DFT results

| crystal | symmetry | functional | remark | energy of mixing from ScRuP and ZrRuP in the P-62m structure [meV/atom] |
|---|---|---|---|---|
| Zr2ScRu3P3 | Amm2 | rSCAN | doubtful: it includes the strain energy of another functional's geometry | 7.901 |
| ZrSc2Ru3P3 | Amm2 | WC | doubtful: it includes the strain energy of another functional's geometry | 5.820 |